r2SCAN+rVV10 gives w-GaN:Y with Y at 33.3% of cation sites ((0001) film at -1% biaxial strain, one quasi-random Ga32Y16N48 cell, lowest unconstrained path found for polarization reversal in 48 formula units) (remark: not checked against measurements) a switching barrier of 52.3 meV per formula unit.

HSE06 (partly with r2SCAN force constants) + T-matrix and Boltzmann transport gives carbon-site iodine in zincblende SiC (charge +3, no free-carrier scattering) (remark: the same calculation in r2SCAN missed its lab check on dopants that give free carriers; the defect's scattering is probably a little low; may not be converged in the phonon mesh; from a small supercell, whose images affect the defect strongly) a threshold defect concentration (lowering the lattice thermal conductivity at 300 K by 10%) of 1.4e+18 cm⁻³ and a threshold defect concentration (lowering the lattice thermal conductivity at 300 K by 50%) of 3.4e+19 cm⁻³.

ωB97M-V/SMD//B3LYP-D4 predicts that the second intermediate in the aqueous cleavage of the Si-O bond of Si(OSiH3)2(OH)-OSiH3 (a cluster model of SiO2) by water (3 further explicit waters, in pure water, associative path; at this point: adduct) has a Si-O Wiberg bond order (bond to the leaving group) of 0.48, an intrinsic atomic orbital charge on the central Si of 1.85 e and an intrinsic atomic orbital charge on the leaving O of -0.98 e.

r2SCAN+rVV10 gives a rutile cell of 8 TiO2 formula units with 2 Ti replaced with Y and 1 O atom removed (lowest arrangement found, stress-free, space group Imm2) (remark: not checked against measurements) an effective coordination number of Y of 5.9, a largest displacement of Y from its ideal site of 0.16 Å and a largest displacement of O from its ideal site of 0.26 Å.